Calculated properties

At the MACE-MPA-0 (machine-learned potential) level, an atomically thin sheet of As₅P (under an in-plane biaxial strain of +1.5%) shows an energy difference ΔE with respect to the unstrained lattice of 3.839 meV per atom and an average in-plane stress σ_2D (+ tensile, − compressive) of 0.944 N/m.
At the DFT-r2SCAN level, tetragonal In₃Ru (P4₂/mnm) (+1% [100] uniaxial strain, lateral dimensions fixed) shows an energy difference ΔE with respect to the unstrained lattice of 1.071 meV per atom and a stress along the uniaxial loading direction (positive for tension) of 1.592 GPa.
At the GFN1-xTB (tight binding) level, orthorhombic Si₂CGe (Pmc2₁) (-0.5% biaxial strain parallel to (100)) shows an energy difference ΔE with respect to the unstrained lattice of 0.666 meV per atom and a direction-averaged in-plane stress σ_ip (positive for tension) of -1.335 GPa.
At the PET-OMAD-S (machine-learned potential) level, tetragonal Ga₄Pb₄GeS₁₂ (P4̄2₁c) (+2.4% biaxial strain parallel to (001)) shows an energy difference ΔE with respect to the unstrained lattice of 5.185 meV per atom and a direction-averaged in-plane stress σ_ip (positive for tension) of 1.426 GPa.
At the PET-OMAD-S (machine-learned potential) level, tetragonal Bi₂O₂Te (I4/mmm) (+2.4% equibiaxial strain in (100), other strain components zero) shows an energy difference ΔE with respect to the unstrained lattice of 11.56 meV per atom and a direction-averaged in-plane stress σ_ip (positive for tension) of 3.589 GPa.
At the PET-OMat-S (machine-learned potential) level, cubic Au₃Cr (Pm3̄m) (+2% equibiaxial strain in (001), other strain components zero) shows an energy difference ΔE with respect to the unstrained lattice of 10.48 meV per atom and a direction-averaged in-plane stress σ_ip (positive for tension) of 4.533 GPa.
At the rigid-ion Morse (force field) level, orthorhombic TiBaO₃ (sheared by +3.6% between the [001] and [010] axes) (remark: doubtful) shows an energy difference ΔE with respect to the unstrained lattice of 2.523 meV per atom and a shear component of the stress tensor of 1.757 GPa.
According to PET-MAD-S 1.6 (machine-learned potential), CrB-type NbB (+1% biaxial strain parallel to (010)) has an energy difference ΔE with respect to the unstrained lattice of 3.875 meV per atom and a direction-averaged in-plane stress σ_ip (positive for tension) of 5.444 GPa.